Simulation summary

Q: What does r2SCAN+rVV10 give for tBuCOOH adsorbed on bare Mo(110) (0.89 intact molecules per nm²)?
A: The net Bader charge of the adsorbate is -1.03 e and the work function change upon adsorption is -0.81 eV.

Task: estimate the r2SCAN+rVV10 result for WCl6 adsorbed on bare Ru(0001) (coverage 0.99 per nm², intact) (remark: at best metastable, as a reacted form is lower in r2SCAN+rVV10).
Answer: net Bader charge of the adsorbate -1.12 e, work function change upon adsorption 0.44 eV and size of the Hirshfeld-partitioned spin moment on the adsorbed species 1.13 μB

Q: What does r2SCAN+rVV10 give for SiMe3(OEt) adsorbed on α-cristobalite SiO2(101) with 2.4 OSiMe3 and 2.4 OH per nm² (coverage 0.61 per nm², intact) (remark: distant slab atoms move, so it may depend on the cell's size; one of several forms of this termination)?
A: The net Bader charge of the adsorbate is 0.02 e and the vacuum level shift ΔE_vac due to adsorption is -0.28 eV.

Q: What does rev-vdW-DF2 give for O2 on Cl/Rh(111) at an Cl precoverage of 6.0 atoms/nm² (surface cell area 1.01 nm²)?
A: The net Bader charge of the adsorbate is -0.60 e, the adsorption-induced work function change is 0.33 eV and the highest harmonic vibrational frequency of the adsorbate is 820 cm⁻¹.